{"formula": "rock-salt ZrN", "sg": "Fm-3m", "case": "no spin", "xc": "DFT-r2SCAN", "volumetric mass density [g cm⁻³]": 7.25, "energy of cohesion [eV/atom]": 7.17, "N(E_F) [per eV per atom]": 0.326, "observed": "ZrN (NaCl type, Fm-3m): cohesive energy 7.25 eV per atom; ZrN (rocksalt, Fm-3m): density 7.3 g/cm³ (X-ray density)"}
{"formula": "TiSnO4", "sg": "Cmmm", "xc": "DFT-r2SCAN", "volumetric mass density [g cm⁻³]": 5.67, "energy relative to competing phases [meV per atom]": 25, "energy of cohesion [eV/atom]": 5.79}
{"formula": "Mg₂B", "sg": "P3̄m1", "xc": "DFT-r2SCAN", "volumetric mass density [g cm⁻³]": 2.09, "energy relative to competing phases [meV per atom]": 21, "energy of cohesion [eV/atom]": 3.27, "N(E_F) [per eV per atom]": 0.26}
{"formula": "CaCd₁₅Se₁₆", "sg": "Im3̄m", "xc": "B3LYP", "volumetric mass density [g cm⁻³]": 6.34, "energy relative to competing phases [meV per atom]": 225}
{"formula": "Cu2NiMnO4", "sg": "P2/m", "xc": "r2SCAN+U", "volumetric mass density [g cm⁻³]": 5.89, "energy relative to competing phases [meV per atom]": 11}
{"formula": "NbB₃", "sg": "C2/c", "xc": "DFT-PBEsol", "volumetric mass density [g cm⁻³]": 6.10, "energy relative to competing phases [meV per atom]": 66, "N(E_F) [per eV per atom]": 0.22}
{"formula": "NaSn4Se5", "sg": "I4/m", "xc": "r2SCAN+rVV10", "volumetric mass density [g cm⁻³]": 5.75, "energy relative to competing phases [meV per atom]": 18, "energy of cohesion [eV/atom]": 3.45, "N(E_F) [per eV per atom]": 0.30}
{"formula": "Hf₂ZrSb", "sg": "Cmcm", "xc": "DFT-r2SCAN", "volumetric mass density [g cm⁻³]": 10.52, "energy relative to competing phases [meV per atom]": 7, "energy of cohesion [eV/atom]": 5.76, "N(E_F) [per eV per atom]": 0.78}
{"formula": "rock-salt SnTe", "sg": "Fm-3m", "xc": "r2SCAN+rVV10", "volumetric mass density [g cm⁻³]": 6.46, "energy relative to competing phases [meV per atom]": -39, "energy of cohesion [eV/atom]": 3.27, "observed": "density 6.45 g/cm³ (298 K), cohesive energy 568 kJ/mol (heats of formation)"}
{"formula": "Bi4Al7CrO18", "sg": "P2", "xc": "DFT-r2SCAN", "volumetric mass density [g cm⁻³]": 6.25, "energy relative to competing phases [meV per atom]": 0, "energy of cohesion [eV/atom]": 5.54}
{"formula": "double perovskite Sr₂LuNbO₆", "xc": "DFT-r2SCAN", "volumetric mass density [g cm⁻³]": 6.50, "energy relative to competing phases [meV per atom]": -47, "energy of cohesion [eV/atom]": 6.54}
{"formula": "Ag₈Mg₁₅Al₈SnTe₃₂", "sg": "I4̄", "xc": "DFT-r2SCAN", "volumetric mass density [g cm⁻³]": 4.49, "energy relative to competing phases [meV per atom]": 20, "energy of cohesion [eV/atom]": 3.10}
{"formula": "pyrochlore lutetium stannate", "xc": "DFT-r2SCAN", "volumetric mass density [g cm⁻³]": 8.50, "energy relative to competing phases [meV per atom]": -18, "energy of cohesion [eV/atom]": 5.98}
{"formula": "Ac₂InTe", "sg": "P4/mmm", "xc": "DFT-r2SCAN", "volumetric mass density [g cm⁻³]": 7.40, "energy relative to competing phases [meV per atom]": 79, "energy of cohesion [eV/atom]": 4.06, "N(E_F) [per eV per atom]": 0.80}
{"formula": "Pt4Cu3", "sg": "R3", "xc": "r2SCAN+rVV10", "volumetric mass density [g cm⁻³]": 16.85, "energy relative to competing phases [meV per atom]": 38, "energy of cohesion [eV/atom]": 5.40, "N(E_F) [per eV per atom]": 0.82}
{"formula": "CaMgTi₂O₆", "sg": "R3", "xc": "DFT-r2SCAN", "volumetric mass density [g cm⁻³]": 3.84, "energy relative to competing phases [meV per atom]": 33, "energy of cohesion [eV/atom]": 6.33}
{"formula": "Ti₄₀Si₃₂B", "sg": "P2", "case": "spin-paired calculation", "xc": "DFT-r2SCAN", "volumetric mass density [g cm⁻³]": 4.30, "energy of cohesion [eV/atom]": 5.49, "N(E_F) [per eV per atom]": 0.556}
{"formula": "La₁₅YCu₁₆O₄₈", "sg": "Cm", "xc": "r2SCAN+U", "volumetric mass density [g cm⁻³]": 7.12, "energy relative to competing phases [meV per atom]": 23}
{"formula": "Bi3InS6", "sg": "P21/m", "xc": "r2SCAN+rVV10", "volumetric mass density [g cm⁻³]": 6.12, "energy relative to competing phases [meV per atom]": 21, "energy of cohesion [eV/atom]": 3.39}
{"formula": "KAg", "sg": "R-3m", "xc": "rev-vdW-DF2", "volumetric mass density [g cm⁻³]": 3.04, "energy relative to competing phases [meV per atom]": 41, "N(E_F) [per eV per atom]": 0.34}
{"formula": "Cu₂CdGeTe₂S₂", "sg": "Pmn2₁", "xc": "DFT-r2SCAN", "volumetric mass density [g cm⁻³]": 5.49, "energy relative to competing phases [meV per atom]": 47, "energy of cohesion [eV/atom]": 3.23}
{"formula": "Nb₅Si₄", "sg": "Pnma", "xc": "DFT-r2SCAN", "volumetric mass density [g cm⁻³]": 6.74, "energy relative to competing phases [meV per atom]": 40, "energy of cohesion [eV/atom]": 6.30, "N(E_F) [per eV per atom]": 0.54}
{"formula": "YbRhSn", "sg": "P6̄2m", "xc": "r2SCAN+rVV10", "volumetric mass density [g cm⁻³]": 10.67, "energy relative to competing phases [meV per atom]": 13, "energy of cohesion [eV/atom]": 4.68, "N(E_F) [per eV per atom]": 0.96}
{"formula": "Ba₈Sr₇CaBi₈In₈O₄₈", "sg": "P1", "xc": "B3LYP", "volumetric mass density [g cm⁻³]": 7.05, "energy relative to competing phases [meV per atom]": 14}
{"formula": "AgVOF4", "sg": "P21/c", "xc": "DFT-r2SCAN", "volumetric mass density [g cm⁻³]": 4.57, "energy relative to competing phases [meV per atom]": -74, "energy of cohesion [eV/atom]": 4.43}
{"formula": "Bi₃SbTe₆", "sg": "R3m", "xc": "r2SCAN+D4", "volumetric mass density [g cm⁻³]": 7.22, "energy relative to competing phases [meV per atom]": 0}
{"formula": "Mg₁₅SnB₁₄₄N₁₆", "sg": "R3m", "xc": "DFT-r2SCAN", "volumetric mass density [g cm⁻³]": 2.70, "energy relative to competing phases [meV per atom]": 12, "energy of cohesion [eV/atom]": 6.08}
{"formula": "Nb2N3", "sg": "Pnma", "xc": "revTPSS", "volumetric mass density [g cm⁻³]": 7.58, "N(E_F) [per eV per atom]": 0.26}
{"formula": "ZnGa₂GeN₄", "sg": "Pmn2₁", "xc": "DFT-r2SCAN", "volumetric mass density [g cm⁻³]": 6.07, "energy relative to competing phases [meV per atom]": -1, "energy of cohesion [eV/atom]": 4.24}
{"formula": "Nd₃IrSi₂", "sg": "Pnma", "xc": "DFT-r2SCAN", "volumetric mass density [g cm⁻³]": 7.62, "energy relative to competing phases [meV per atom]": 19, "N(E_F) [per eV per atom]": 0.60}
{"formula": "AgCuAl₂Te₄", "sg": "I4̄", "xc": "r2SCAN+rVV10", "volumetric mass density [g cm⁻³]": 5.34, "energy relative to competing phases [meV per atom]": 7, "energy of cohesion [eV/atom]": 3.49}
{"formula": "BaPdIn2Si", "sg": "I4mm", "xc": "DFT-r2SCAN", "volumetric mass density [g cm⁻³]": 6.81, "energy relative to competing phases [meV per atom]": 56, "energy of cohesion [eV/atom]": 3.71, "N(E_F) [per eV per atom]": 0.42}